Q: What does r2SCAN with spin–orbit coupling give for electrons in F2 O1 Pd2 in I4₁/amd (remark: The undoped crystal's own electrons and holes change the coefficient by 10 μV/K or more up to 10¹⁸ per cm³ at 900 K, and the second set's often at heavier doping and lower temperature too. Those values hang on the gap, and on giving electrons and holes the same relaxation time. r2SCAN usually makes a gap too narrow. HSE06 gives these bands a gap of 2.87 eV)?
A: The thermopower at 600 K for a doping level of 1e+18 cm⁻³ is -768 μV K⁻¹, the thermopower at 600 K for a doping level of 1e+19 cm⁻³ is -570 μV K⁻¹, the thermopower at 600 K for a doping level of 1e+20 cm⁻³ is -371 μV K⁻¹ and the thermopower at 600 K for a doping level of 1e+21 cm⁻³ is -170 μV K⁻¹.

Q: What does r2SCAN with spin–orbit coupling give for electrons in Bi1 Ru1 Se1 in P2₁/c (remark: The undoped crystal's own electrons and holes change the coefficient by 10 μV/K or more up to 10¹⁹ per cm³ at 600 K and up to 10²⁰ at 900 K, and the second set's often at heavier doping and lower temperature too. Those values hang on the gap, and on giving electrons and holes the same relaxation time. r2SCAN usually makes a gap too narrow. HSE06 gives these bands a gap of 0.80 eV)?
A: The thermopower at 600 K for a doping level of 1e+18 cm⁻³ is -213 μV K⁻¹, the thermopower at 600 K for a doping level of 1e+19 cm⁻³ is -396 μV K⁻¹, the thermopower at 600 K for a doping level of 1e+20 cm⁻³ is -237 μV K⁻¹ and the thermopower at 600 K for a doping level of 1e+21 cm⁻³ is -82 μV K⁻¹.

Q: What does HSE06 with spin–orbit coupling give for holes in o-MgB₁₂C₂?
A: The thermopower at 600 K for a doping level of 1e+18 cm⁻³ is 666 μV K⁻¹, the thermopower at 600 K for a doping level of 1e+19 cm⁻³ is 469 μV K⁻¹, the thermopower at 600 K for a doping level of 1e+20 cm⁻³ is 284 μV K⁻¹ and the thermopower at 600 K for a doping level of 1e+21 cm⁻³ is 149 μV K⁻¹.

Task: estimate the HSE06 with spin–orbit coupling result for electrons in CuZn2AlTe4 in I-42m.
Answer: thermopower at 600 K for a doping level of 1e+18 cm⁻³ -421 μV K⁻¹, thermopower at 600 K for a doping level of 1e+19 cm⁻³ -256 μV K⁻¹, thermopower at 600 K for a doping level of 1e+20 cm⁻³ -168 μV K⁻¹ and thermopower at 600 K for a doping level of 1e+21 cm⁻³ -97 μV K⁻¹

Q: What does r2SCAN with spin–orbit coupling give for holes in O10 Sr4 Zr3 in I4/mmm?
A: The thermopower at 600 K for a doping level of 1e+18 cm⁻³ is 770 μV K⁻¹, the thermopower at 600 K for a doping level of 1e+19 cm⁻³ is 572 μV K⁻¹, the thermopower at 600 K for a doping level of 1e+20 cm⁻³ is 376 μV K⁻¹ and the thermopower at 600 K for a doping level of 1e+21 cm⁻³ is 193 μV K⁻¹.

Q: What does r2SCAN with spin–orbit coupling give for electrons in Ir4 Si5 in P2₁/m (remark: The undoped crystal's own electrons and holes change the coefficient by 10 μV/K or more up to 10²¹ per cm³ at 300 K, up to 10²¹ at 600 K and up to 10²¹ at 900 K, and the second set's often at heavier doping and lower temperature too. Those values hang on the overlap, and on giving electrons and holes the same relaxation time. HSE06 gives these bands no gap)?
A: The thermopower at 600 K for a doping level of 1e+18 cm⁻³ is -3 μV K⁻¹, the thermopower at 600 K for a doping level of 1e+19 cm⁻³ is -3 μV K⁻¹, the thermopower at 600 K for a doping level of 1e+20 cm⁻³ is -3 μV K⁻¹ and the thermopower at 600 K for a doping level of 1e+21 cm⁻³ is -1 μV K⁻¹.

Task: estimate the r2SCAN with spin–orbit coupling result for electrons in Ge1 Sn3 Te4 in R3m (remark: The undoped crystal's own electrons and holes change the coefficient by 10 μV/K or more up to 10¹⁸ per cm³ at 300 K, up to 10¹⁹ at 600 K and up to 10²⁰ at 900 K, and the second set's often at heavier doping and lower temperature too. Those values, of which some even have their sign reversed, hang on the gap, and on giving electrons and holes the same relaxation time. r2SCAN usually makes a gap too narrow. HSE06 gives these bands a gap of 0.17 eV).
Answer: thermopower at 600 K for a doping level of 1e+18 cm⁻³ 53 μV K⁻¹, thermopower at 600 K for a doping level of 1e+19 cm⁻³ -192 μV K⁻¹, thermopower at 600 K for a doping level of 1e+20 cm⁻³ -169 μV K⁻¹ and thermopower at 600 K for a doping level of 1e+21 cm⁻³ -101 μV K⁻¹

Task: estimate the HSE06 with spin–orbit coupling result for holes in Ag5 Ba2 La1 Se6 in C2/m.
Answer: thermopower at 600 K for a doping level of 1e+18 cm⁻³ 565 μV K⁻¹, thermopower at 600 K for a doping level of 1e+19 cm⁻³ 369 μV K⁻¹, thermopower at 600 K for a doping level of 1e+20 cm⁻³ 189 μV K⁻¹ and thermopower at 600 K for a doping level of 1e+21 cm⁻³ 81 μV K⁻¹

Task: estimate the HSE06 with spin–orbit coupling result for electrons in Nb1 Pt2 Sc1 Sn2 in Pmn2₁.
Answer: thermopower at 600 K for a doping level of 1e+18 cm⁻³ -644 μV K⁻¹, thermopower at 600 K for a doping level of 1e+19 cm⁻³ -447 μV K⁻¹, thermopower at 600 K for a doping level of 1e+20 cm⁻³ -257 μV K⁻¹ and thermopower at 600 K for a doping level of 1e+21 cm⁻³ -113 μV K⁻¹

Task: estimate the r2SCAN with spin–orbit coupling result for electrons in pyrochlore calcium pyroantimonate (remark: The undoped crystal's own electrons and holes change the coefficient by 10 μV/K or more up to 10¹⁸ per cm³ at 600 K and up to 10¹⁹ at 900 K, and the second set's often at heavier doping and lower temperature too. Those values hang on the gap, and on giving electrons and holes the same relaxation time. r2SCAN usually makes a gap too narrow. HSE06 gives these bands a gap of 1.44 eV).
Answer: thermopower at 600 K for a doping level of 1e+18 cm⁻³ -392 μV K⁻¹, thermopower at 600 K for a doping level of 1e+19 cm⁻³ -235 μV K⁻¹ and thermopower at 600 K for a doping level of 1e+20 cm⁻³ -84 μV K⁻¹

Task: estimate the r2SCAN with spin–orbit coupling result for holes in post-perovskite sodium magnesium fluoride (remark: The holes are so heavy that they may hop rather than move in bands, which the calculation assumes).
Answer: thermopower at 600 K for a doping level of 1e+18 cm⁻³ 900 μV K⁻¹, thermopower at 600 K for a doping level of 1e+19 cm⁻³ 702 μV K⁻¹, thermopower at 600 K for a doping level of 1e+20 cm⁻³ 504 μV K⁻¹ and thermopower at 600 K for a doping level of 1e+21 cm⁻³ 307 μV K⁻¹

Q: What does r2SCAN with spin–orbit coupling give for electrons in copper thiophosphate in I4̄2m (remark: The undoped crystal's own electrons and holes change the coefficient by 10 μV/K or more up to 10¹⁸ per cm³ at 900 K, and the second set's often at heavier doping and lower temperature too. Those values hang on the gap, and on giving electrons and holes the same relaxation time. r2SCAN usually makes a gap too narrow. HSE06 gives these bands a gap of 2.11 eV)?
A: The thermopower at 600 K for a doping level of 1e+18 cm⁻³ is -617 μV K⁻¹, the thermopower at 600 K for a doping level of 1e+19 cm⁻³ is -420 μV K⁻¹, the thermopower at 600 K for a doping level of 1e+20 cm⁻³ is -234 μV K⁻¹ and the thermopower at 600 K for a doping level of 1e+21 cm⁻³ is -111 μV K⁻¹.

Task: estimate the r2SCAN with spin–orbit coupling result for electrons in AgZnInTe3 in Cm (remark: The undoped crystal's own electrons and holes change the coefficient by 10 μV/K or more up to 10¹⁸ per cm³ at 900 K, and the second set's often at heavier doping and lower temperature too. Those values hang on the gap, and on giving electrons and holes the same relaxation time. r2SCAN usually makes a gap too narrow. HSE06 gives these bands a gap of 0.87 eV).
Answer: thermopower at 600 K for a doping level of 1e+18 cm⁻³ -275 μV K⁻¹, thermopower at 600 K for a doping level of 1e+19 cm⁻³ -126 μV K⁻¹ and thermopower at 600 K for a doping level of 1e+20 cm⁻³ -96 μV K⁻¹

Task: estimate the r2SCAN with spin–orbit coupling result for holes in B2 Cr1 Ta2 in P4/mbm (remark: The undoped crystal's own electrons and holes change the coefficient by 10 μV/K or more up to 10²¹ per cm³ at 300 K, up to 10²¹ at 600 K and up to 10²¹ at 900 K, and the second set's often at heavier doping and lower temperature too. Those values hang on the overlap, and on giving electrons and holes the same relaxation time. r2SCAN can close a real gap).
Answer: thermopower at 600 K for a doping level of 1e+18 cm⁻³ 5 μV K⁻¹, thermopower at 600 K for a doping level of 1e+19 cm⁻³ 5 μV K⁻¹, thermopower at 600 K for a doping level of 1e+20 cm⁻³ 7 μV K⁻¹ and thermopower at 600 K for a doping level of 1e+21 cm⁻³ 20 μV K⁻¹

Task: estimate the r2SCAN with spin–orbit coupling result for holes in H7 O9 P3 Rb2 in P1̄ (remark: The holes are so heavy that they may hop rather than move in bands, which the calculation assumes).
Answer: thermopower at 600 K for a doping level of 1e+18 cm⁻³ 804 μV K⁻¹, thermopower at 600 K for a doping level of 1e+19 cm⁻³ 605 μV K⁻¹, thermopower at 600 K for a doping level of 1e+20 cm⁻³ 407 μV K⁻¹ and thermopower at 600 K for a doping level of 1e+21 cm⁻³ 206 μV K⁻¹

Task: estimate the r2SCAN with spin–orbit coupling result for electrons in zircon-type scandium orthophosphate in I4₁/amd.
Answer: thermopower at 600 K for a doping level of 1e+18 cm⁻³ -864 μV K⁻¹, thermopower at 600 K for a doping level of 1e+19 cm⁻³ -666 μV K⁻¹, thermopower at 600 K for a doping level of 1e+20 cm⁻³ -467 μV K⁻¹ and thermopower at 600 K for a doping level of 1e+21 cm⁻³ -267 μV K⁻¹

Task: estimate the r2SCAN with spin–orbit coupling result for holes in barium antimonate in P3̄1m.
Answer: thermopower at 600 K for a doping level of 1e+18 cm⁻³ 858 μV K⁻¹, thermopower at 600 K for a doping level of 1e+19 cm⁻³ 660 μV K⁻¹, thermopower at 600 K for a doping level of 1e+20 cm⁻³ 462 μV K⁻¹ and thermopower at 600 K for a doping level of 1e+21 cm⁻³ 263 μV K⁻¹

Q: What does r2SCAN with spin–orbit coupling give for holes in antimonselite (antimony triselenide) (remark: The undoped crystal's own electrons and holes change the coefficient by 10 μV/K or more up to 10¹⁸ per cm³ at 900 K, and the second set's often at heavier doping and lower temperature too. Those values hang on the gap, and on giving electrons and holes the same relaxation time. r2SCAN usually makes a gap too narrow. HSE06 gives these bands a gap of 1.31 eV)?
A: The thermopower at 600 K for a doping level of 1e+18 cm⁻³ is 654 μV K⁻¹, the thermopower at 600 K for a doping level of 1e+19 cm⁻³ is 456 μV K⁻¹, the thermopower at 600 K for a doping level of 1e+20 cm⁻³ is 259 μV K⁻¹ and the thermopower at 600 K for a doping level of 1e+21 cm⁻³ is 95 μV K⁻¹.

Q: What does r2SCAN+U with spin–orbit coupling give for electrons in Cs2NiF6 in Fm-3m (remark: The electrons are so heavy that they may hop rather than move in bands, which the calculation assumes)?
A: The thermopower at 600 K for a doping level of 1e+18 cm⁻³ is -822 μV K⁻¹, the thermopower at 600 K for a doping level of 1e+19 cm⁻³ is -623 μV K⁻¹, the thermopower at 600 K for a doping level of 1e+20 cm⁻³ is -425 μV K⁻¹ and the thermopower at 600 K for a doping level of 1e+21 cm⁻³ is -224 μV K⁻¹.

Task: estimate the HSE06 with spin–orbit coupling result for electrons in F6 O1 Zn4 in P4₂/nmc.
Answer: thermopower at 600 K for a doping level of 1e+18 cm⁻³ -468 μV K⁻¹, thermopower at 600 K for a doping level of 1e+19 cm⁻³ -273 μV K⁻¹ and thermopower at 600 K for a doping level of 1e+20 cm⁻³ -106 μV K⁻¹

Task: estimate the r2SCAN with spin–orbit coupling result for holes in F1 La1 O3 Se1 in P2₁/m.
Answer: thermopower at 600 K for a doping level of 1e+18 cm⁻³ 729 μV K⁻¹, thermopower at 600 K for a doping level of 1e+19 cm⁻³ 530 μV K⁻¹, thermopower at 600 K for a doping level of 1e+20 cm⁻³ 334 μV K⁻¹ and thermopower at 600 K for a doping level of 1e+21 cm⁻³ 149 μV K⁻¹

Q: What does HSE06 with spin–orbit coupling give for electrons in Lu4 O12 Zr3 in P1̄?
A: The thermopower at 600 K for a doping level of 1e+18 cm⁻³ is -684 μV K⁻¹, the thermopower at 600 K for a doping level of 1e+19 cm⁻³ is -486 μV K⁻¹, the thermopower at 600 K for a doping level of 1e+20 cm⁻³ is -291 μV K⁻¹ and the thermopower at 600 K for a doping level of 1e+21 cm⁻³ is -117 μV K⁻¹.

Q: What does r2SCAN with spin–orbit coupling give for holes in SiTe in Cmc21 (remark: The undoped crystal's own electrons and holes change the coefficient by 10 μV/K or more up to 10¹⁸ per cm³ at 600 K and up to 10¹⁹ at 900 K, and the second set's often at heavier doping and lower temperature too. Those values, of which some even have their sign reversed, hang on the gap, and on giving electrons and holes the same relaxation time. r2SCAN usually makes a gap too narrow. HSE06 gives these bands a gap of 0.91 eV)?
A: The thermopower at 600 K for a doping level of 1e+18 cm⁻³ is 530 μV K⁻¹, the thermopower at 600 K for a doping level of 1e+19 cm⁻³ is 483 μV K⁻¹, the thermopower at 600 K for a doping level of 1e+20 cm⁻³ is 292 μV K⁻¹ and the thermopower at 600 K for a doping level of 1e+21 cm⁻³ is 119 μV K⁻¹.

Q: What does HSE06 with spin–orbit coupling give for holes in BaCaGeS4 in P21/m?
A: The thermopower at 600 K for a doping level of 1e+18 cm⁻³ is 650 μV K⁻¹, the thermopower at 600 K for a doping level of 1e+19 cm⁻³ is 452 μV K⁻¹, the thermopower at 600 K for a doping level of 1e+20 cm⁻³ is 258 μV K⁻¹ and the thermopower at 600 K for a doping level of 1e+21 cm⁻³ is 79 μV K⁻¹.